Computed values

| Compound | Space group | System | experiment | Functional | Remark | Result |
|---|---|---|---|---|---|---|
| SnGe | P21 | - | - | DFT (LDA) | doubtful: it includes the strain energy of another functional's geometry | formation energy 0.14 eV/atom |
| Ba2Au3CuAs4 | C222 | Cd substituting for Au (5-fold site), 1 in 9 | - | DFT-r2SCAN | - | density of states within about 0.4 eV of the Fermi level 0.344 states/eV per atom |
| ScInS2(11-20) | P63/mmc, #194 | 5.5 Å slab | - | DFT-PBEsol | - | surface energy 0.73 J/m2 |
| Pt5In(010) | Cmmm, #65 | 17.9 Å slab | - | DFT-PBEsol | - | surface energy 2.16 J/m2 |
| CoPt2(110) | I41/amd, #141 | 8.0 Å slab | - | DFT-r2SCAN | - | density of states within about 0.2 eV of the Fermi level 0.876 states/eV per atom; spin polarisation near the Fermi level -33.36 %; largest spin moment on one atom 2.324 μB |
| RuNi5(001) | Pmmn, #59 | 10.0 Å slab | - | DFT-HSE06 | - | work function 4.04 eV |
| ferric titanate (Fe2TiO5) | C2/c, #15 | vanadium-on-Ti substitution, sublattice concentration 1/4 | - | DFT-PBEsol | - | net spin moment of the cell 1 μB; largest spin moment on one atom 3.389 μB |
| Ba3Pd2Ge4 | C2/m, #12 | - | - | DFT-PBEsol | without LO-TO splitting | highest zone-center phonon frequency 231 cm-1 |
| Ag2Cu | C2/m, #12 | Pd-on-Ag substitution (Pd_Ag) (site 3 of 3), sublattice concentration 1/24 | - | SG4 | - | density of states within about 0.4 eV of the Fermi level 0.303 states/eV per atom |
| PdNiIn3 | P-3m1 | (10-10) surface, 15.4 Å film | - | DFT-r2SCAN | - | surface energy 1.25 J/m2 |
| RbNaZnS2 | C2/c, #15 | - | - | HISS+SOC | - | mean electron effective mass 0.29 m_e |
| U2PN2(10-11) | P-3m1, #164 | 5.8 Å slab | - | DFT-PBEsol | - | surface energy 2.08 J/m2 |
| Fe3Pt2Pd(001) | P2/m, #10 | 13.0 Å slab | - | DFT-PBEsol | - | surface energy 2.03 J/m2 |
| In2Al4As3Sb3 | P3m1, #156 | Sn-on-Sb substitution (Sn_Sb) (site 3 of 3), sublattice concentration 1/12 | - | DFT (LDA) | doubtful: the moment doesn't fit the electron count, so bands are partly filled on this k-mesh | net spin moment of the cell 0.511 μB; largest spin moment on one atom 0.114 μB |
| CsRbCd2P2 | P-3m1, #164 | neutral Cs on the Rb site (Cs_Rb), relative to the pure elements, supercell of 24 atoms | - | mBEEF | doubtful: it includes the strain energy of another functional's geometry | formation energy 0.18 eV |
| Ru2Co(11-20) | P-6m2, #187 | 5.3 Å slab | - | r²SCAN+rVV10 | doubtful | work function 4.49 eV |
| silver indium telluride (AgInTe2) | I-42d, #122 | Al-on-In substitution (Al_In), dopant: Al, 10% | undoped AgInTe2 (I-42d): band gap 1.0 eV (bulk) | SCAN0 | - | calculated widest gap near the Fermi level 1.923 eV; calculated gap between filled and empty levels 1.923 eV |
| BiSbSe2Te | R3m, #160 | - | - | PET-OMAD-S+D3(BJ) (machine-learned potential) | - | volume 27.2 Å³/atom |
| Mo2SSeTe2 | C2/m, #12 | freestanding sheet, 1 monolayer | - | mBEEF | doubtful | ionization energy 6.13 eV |
| BaScB2O6 | R-3, #148 | neutral native Sc interstitial (Sc_i), 30 atoms/cell | - | DFT-PBEsol | - | largest shift of a host atom 0.949 Å |
| Sn3Te | P4/mmm, #123 | I-on-Te substitution (I_Te), sublattice concentration 1/8 | - | WC | - | density of states within about 0.4 eV of the Fermi level 0.471 states/eV per atom |
| Al5P2As3(100) | C2, #5 | 8.8 Å slab | - | BEEF-vdW | - | calculated band gap 0.45 eV |
| Ga3Al5P6As2 | Pm | neutral P vacancy (site 1 of 6), 32-atom cell | - | DFT-HSE06 | doubtful: a hybrid seldom loses a moment, so this one has probably kept a false state from its start | calculated widest gap near the Fermi level 1.365 eV; calculated gap between filled and empty levels 0.000 eV; net spin moment of the cell 0.000 μB; largest spin moment on one atom 0.000 μB |
| Ca3Ag2Zn | C2/m, #12 | Cd-on-Ag substitution (Cd_Ag), sublattice concentration 1/8 | - | DFT-PBEsol | - | density of states within about 0.4 eV of the Fermi level 0.706 states/eV per atom |